With CCSD(T)//ωB97X-D3(BJ), we obtain for the gas-phase dissociation ZrF4(CO) → ZrF4 + CO (remark: not checked against measurements) a bond dissociation energy at 0 K of 0.28 eV. Calculations on the Hf-vacancy pair (Hf(Al)–Vac(N)) in aluminium nitride (charge 0, spin 1, about Cs symmetry, nucleus: Al with 3 N at 1.89 to 1.92 Å, 2.84 Å from the atom with the most spin) with r2SCAN on HSE06 geometries (remark: the isotropic part lacks core polarization) yield an isotropic ²⁷Al hyperfine coupling a of 85.8 MHz and an axial ²⁷Al hyperfine coupling b (A∥ = a + 2b) of 8.19 MHz. Calculations on the Ga-vacancy pair (Ga(Hf)–Vac(O)) in hafnium zirconate (Pc, no. 7) (O site, CN = 2 Hf + 1 Zr, ⟨d⟩ = 2.11 Å, M = 1 μB (q = -2) and 0 μB (q = -3)) with HSE06 (remark: it has rearranged away from the named sites) yield a transition level above valence band (-2/-3) of 5.18 eV and a transition level below conduction band (-2/-3) of 0.44 eV. With r²SCAN, we obtain for cubic SrTiO3 (Pm-3m) with Mo on 3.7% of the Ti sites (6.2×10²⁰ cm⁻³) (periodic array of neutral dopants, at the undoped r2SCAN lattice, a competing form, site symmetry m-3m) (remark: not checked against measurements) an energy relative to the preferred form with site symmetry 4/mmm of 0.060 eV, a mean nearest-neighbor distance of Mo of 1.965 Å, a displacement of Mo from the lattice site of 0.00 Å and a magnetic moment per dopant of 2 μB. Calculations on W-O bond breaking by acid hydrolysis (H3O⁺, aqueous) in the WO2(OH)-OWO2OH cluster model of WO3 (explicit solvation by 3 extra waters, 1 molar etchant, hydrolytic mechanism) with LC-ωPBE-D3(BJ)/SMD//B3LYP-D4 (remark: this method missed its lab check; includes the metal's uptake of water; the metal may hold too few waters; forms with a further bridge, which can be much lower, were left out) yield a Gibbs energy of the reactant complex relative to the separated reactants (25 °C) of -18.9 kJ/mol, a Gibbs energy of the transition state relative to the separated reactants (W-O breaks, 25 °C) of 27.1 kJ/mol and a Gibbs energy of the product complex relative to the separated reactants (25 °C) of 12.1 kJ/mol. With r2SCAN on r2SCAN+rVV10 geometries, we obtain for intact adsorbed BCl3 on amorphous Si2N2O with 1.7 NH2, 3.4 OH and 3.4 NH per nm² (coverage 0.85 per nm²) (remark: one small patch, and a learned potential made the glass; the surface is metastable, as it has a lower form; a bond of the surface opens) a shift of the vacuum level by the adsorbate (relative to the adsorbate-free surface) of 1.19 eV. With B2GP-PLYP-D3(BJ)//ωB97X-D3(BJ), we obtain for the gas-phase dissociative electron attachment e⁻ + PMe2(OiPr) → PMe(OiPr) + CH3⁻ (remark: not checked against measurements) a thermochemical threshold energy at 0 K of 2.96 eV. With HSE06, we obtain for the S-vacancy pair (S(O)–Vac(O)) in tetragonal zirconium(IV) silicate (I41/amd, no. 141) (most stable configuration on the diffusion path) (remark: not checked against measurements) a lowest principal value of the elastic dipole (positive if it expands the crystal) (charge +2, Fermi level at the valence band top) of 4.1 eV, a middle principal value of the elastic dipole (positive if it expands the crystal) (charge +2, Fermi level at the valence band top) of 12.6 eV and a highest principal value of the elastic dipole (positive if it expands the crystal) (charge +2, Fermi level at the valence band top) of 21.6 eV. With r2SCAN+rVV10 on r2SCAN geometries, we obtain for cleavage through a sheet of Ca on Cu sites in the (100) plane of Cu (Fm-3m) (3.92 Ca per nm² or 1 per 4 primitive cells of the plane, neutral cell, cut between atomic planes 1.79 Å apart) (remark: not checked against measurements) a change in the rigid work of separation per Ca atom (from the pure crystal's) of -1.15 eV, a peak traction (in rigid separation, estimated at r2SCAN's peak opening) of 19.6 GPa and a relative change in the peak traction (from the pure crystal's, estimated at r2SCAN's peak opening) of -22.4 %. Calculations on gaseous Si(OMe)3(StBu) (name: (tert-butanethiolato)trimethoxysilane) with G0W0@ωB97X-D3(BJ)//ωB97X-D3(BJ) yield a binding energy of occupied level 13 (counted from the highest, with levels of like energy grouped) of 15.2 eV, a binding energy of occupied level 14 (counted from the highest, with levels of like energy grouped) of 15.4 eV, a binding energy of occupied level 15 (counted from the highest, with levels of like energy grouped) of 15.7 eV, a binding energy of occupied level 16 (counted from the highest, with levels of like energy grouped) of 15.9 eV, a binding energy of occupied level 17 (counted from the highest, with levels of like energy grouped) of 16.5 eV and a binding energy of occupied level 18 (counted from the highest, with levels of like energy grouped) of 17.6 eV. Calculations on a surface O atom (bonded to H and 2 Al, and to In of the adsorbate; donating an H bond to O; level with the adsorbate-free surface's top heavy atom) beside intact adsorbed In(NMe2)3 on hydroxyl-terminated α-Al2O3(0001) at a bridging OH coverage of 15.3 nm⁻² (coverage 0.73 × 10¹⁴ cm⁻²) with PBEsol ΔSCF on r2SCAN+rVV10 geometries (remark: its lab check passed, but had no case like this) yield a core-level O 1s binding energy (from the vacuum level of the adsorbate-free surface, calibrated to one measured line) of 536.08 eV and a core-level O 1s binding-energy shift (relative to the substrate's own line) of 1.74 eV. With r2SCAN ΔSCF on r2SCAN+rVV10 geometries, we obtain for an O atom (in C2H7O3Sn; bonded to H and Sn) of the adsorbed product of the step O-Sn(OMe)3* + H2O → O-Sn(OH)(OMe)2* + MeOH (earlier: Sn(OMe)4 monomer binds at O-H and loses OMe as MeOH) on (0001)-oriented wurtzite-phase ZnO, surface-hydroxylated to 5.6 bridging OH groups/nm² (coverage 0.92 × 10¹⁴ cm⁻²) (remark: its lab check passed, but had no case like this; the slab has an unscreened polarization field; the slab's own field lowers the top's lines by roughly 0.2 eV against the substrate's; the product may have lower forms) a core-level O 1s binding energy (from the vacuum level of the adsorbate-free surface, calibrated to one measured line) of 534.94 eV, a core-level O 1s binding-energy shift (relative to the substrate's own line) of 1.66 eV and an initial-state part of the O 1s shift (relative to the substrate's own line) of 0.20 eV.